* ScAsS (space group P4/nmm), (100) face, d<sub>slab</sub> = 7.3 Å: r2SCAN E<sub>vac</sub> − E<sub>CBM</sub> 4.37 eV
* HfMoO<sub>4</sub> (space group I4<sub>1</sub>/amd), (110) face, d<sub>slab</sub> = 3.5 Å: PBEsol E<sub>vac</sub> − E<sub>CBM</sub> 3.30 eV
* SrP<sub>2</sub> (space group P2<sub>1</sub>/c), (001) face, d<sub>slab</sub> = 8.9 Å: sX-LDA (remark: doubtful: the cells may differ in a second way, such as a distortion that only some of them made, so their differences needn't come from the stated change) E<sub>vac</sub> − E<sub>CBM</sub> 3.29 eV
* GaAl<sub>2</sub>AsSb<sub>2</sub> (space group I-4m2), (100) face, d<sub>slab</sub> = 10.6 Å: r2SCAN+D3(BJ)-ATM E<sub>vac</sub> − E<sub>CBM</sub> 4.22 eV
* Na<sub>3</sub>LiWO<sub>5</sub> (space group P-1), (100) face, d<sub>slab</sub> = 10.4 Å: PBEsol E<sub>vac</sub> − E<sub>CBM</sub> 0.82 eV
* In6Ga2TeSe7 (space group Cm), sheet, 2 layers: r2SCAN+D4+SOC (remark: doubtful) E<sub>vac</sub> − E<sub>CBM</sub> 4.18 eV
* HgS (space group Pmn2<sub>1</sub>), (100) face, d<sub>slab</sub> = 9.6 Å: HSE06 E<sub>vac</sub> − E<sub>CBM</sub> 4.96 eV
* Ba<sub>2</sub>TeH<sub>2</sub> (space group I4/mmm), (100) face, d<sub>slab</sub> = 13.0 Å: vdW-DF3-opt2 E<sub>vac</sub> − E<sub>CBM</sub> 2.33 eV
* Ta2S3 (space group P21/m), (110) surface, 8.6 Å film: HSE03 (remark: doubtful: this k-mesh is coarse for a metal) E<sub>vac</sub> − E<sub>CBM</sub> 2.98 eV
* Pb<sub>7</sub>S<sub>5</sub>Se<sub>2</sub> (space group P-1), (010) face, d<sub>slab</sub> = 8.5 Å: PBEsol E<sub>vac</sub> − E<sub>CBM</sub> 3.93 eV
* ordered Cd<sub>0.25</sub>Zn<sub>0.75</sub>S<sub>0.75</sub>Te<sub>0.25</sub> (space group Cm), (010) face, d<sub>slab</sub> = 9.9 Å: HSE12s E<sub>vac</sub> − E<sub>CBM</sub> 3.39 eV
* La<sub>2</sub>GeI<sub>2</sub>, point defect Br<sub>I</sub> in a sheet, 1 out of 14: PBEsol (remark: doubtful: the result may have an error that comes from the set-up or the analysis) E<sub>vac</sub> − E<sub>CBM</sub> 4.50 eV
* HgP2 (space group P43212), (001) surface, 19.6 Å film: TM E<sub>vac</sub> − E<sub>CBM</sub> 3.47 eV
* ordered Ga<sub>2</sub>Se<sub>1.5</sub>Te<sub>1.5</sub> (space group Cm), (010) face, d<sub>slab</sub> = 8.1 Å: WC E<sub>vac</sub> − E<sub>CBM</sub> 3.75 eV
* Ge<sub>5</sub>Si (space group C2/m), (100) face, H-terminated 11.9 Å slab: r2SCAN E<sub>vac</sub> − E<sub>CBM</sub> 3.30 eV
* ordered BiSbSe<sub>1.5</sub>Te<sub>1.5</sub>, neutral point defect Sb<sub>Te</sub> (3-fold site) in a sheet, 20-atom simulation cell: LAK (remark: doubtful) E<sub>vac</sub> − E<sub>CBM</sub> 4.91 eV
* CdI2-type SiS2 (space group P-3m1), sheet, 1 layer: HSE06+D3 E<sub>vac</sub> − E<sub>CBM</sub> 4.72 eV
* TlCdSbCl<sub>6</sub> (space group P312), (11-20) face, d<sub>slab</sub> = 10.2 Å: PBEsol E<sub>vac</sub> − E<sub>CBM</sub> 3.72 eV
* ordered W<sub>0.6</sub>Mo<sub>0.4</sub>SSe (space group Cm), two-dimensional crystal, 1L: r2SCAN+D3(BJ)-ATM (remark: doubtful) E<sub>vac</sub> − E<sub>CBM</sub> 3.89 eV
* Pb<sub>2</sub>SnSSe<sub>2</sub> (space group P-3m1), (11-20) face, d<sub>slab</sub> = 8.5 Å: LDA E<sub>vac</sub> − E<sub>CBM</sub> 3.80 eV
* BaAuGa (space group P2<sub>1</sub>3), (001) face, d<sub>slab</sub> = 6.9 Å: r2SCAN E<sub>vac</sub> − E<sub>CBM</sub> 2.79 eV
* Cs2HOCl (space group P21/m), (010) surface, 9.3 Å film: revTPSS E<sub>vac</sub> − E<sub>CBM</sub> 1.08 eV
* Pt<sub>3</sub>Se<sub>4</sub>Te<sub>2</sub> (space group Cm), two-dimensional crystal, 2 monolayers: r2SCAN+D3(BJ) (remark: doubtful) E<sub>vac</sub> − E<sub>CBM</sub> 4.17 eV
* ordered CuIn<sub>0.5</sub>Ga<sub>0.5</sub>SeTe (space group C2), (100) face, d<sub>slab</sub> = 5.9 Å: r2SCAN E<sub>vac</sub> − E<sub>CBM</sub> 3.87 eV